MoLi3O3F3 in R3 by CHGNet 0.3.0 (machine-learned potential) → single-crystal elastic constant C44 14.92 GPa, Poisson's ratio (Voigt–Reuss–Hill average) 0.312, polycrystalline longitudinal elastic wave velocity vl 4.701 km/s, isotropic aggregate VS 2.455 km/s, Debye temperature ΘD from the average sound velocity 368.8 K
AuAl in Pnma, (100) surface, 6.2 Å film by HSE06 → mean density of states in a window of roughly ±0.2 eV centred on EF 0.273 states/eV per atom
(0001)-oriented ZnLi2Si surface in P63/mmc, 4.1-Å-thick slab by HISS → calculated minimum direct band gap 0.454 eV
TiTaZnC in R3m, (11-20) surface, 7.7 Å film by HISS+SOC (remark: doubtful: it includes the strain energy of another functional's geometry) → surface energy σ 2.54 J/m²